Computed values

rocksalt TaC (Fm$\bar{3}$m), Al$_\text{Ta}$ center, substituted fraction x = 1/16 by r²SCAN+SOC (remark: doubtful) → substitution energy 1.72 eV
Ga$_5$Al$_3$P$_5$As$_3$ (P1), Si$_\text{Al}$ center (next to 1 As, 1 Ga and 2 P), substituted fraction x = 1/6 by hybrid DFT (HSE06) (remark: doubtful: it includes the strain energy of another functional's geometry) → substitution energy 1.50 eV
Hf$_6$PdAs$_2$ (P31m), Zr$_\text{Hf}$ center (4-fold site), substituted fraction x = 1/18 by DFT-PBEsol → substitution energy -0.04 eV
Pb₃SSeTe (C2/m, No. 12), Cl-on-S substitution, substitution level 1/6 by optB88-vdW (remark: doubtful: it includes the strain energy of another functional's geometry) → substitution energy -0.42 eV
A15 Mo$_3$Ge, Ni$_\text{Ge}$ center, substituted fraction x = 1/8 by optB88-vdW (remark: doubtful: it includes the strain energy of another functional's geometry) → substitution energy 0.22 eV
rock-salt GaN (Fm-3m), V substituting for Ga, 1 in 16 by TM (remark: doubtful: it includes the strain energy of another functional's geometry) → substitution energy -0.83 eV
AlSe (P6$_3$mc), As$_\text{Se}$ center (site 4 of 4), substituted fraction x = 1/24 by SevenNet-0 (machine-learned potential) (remark: doubtful: it includes the strain energy of another functional's geometry) → substitution energy 1.53 eV
X1-Lu$_2$SiO$_5$, Se$_\text{O}$ center (site 2 of 5), substituted fraction x = 1/20 by DFT-PBEsol → substitution energy 4.55 eV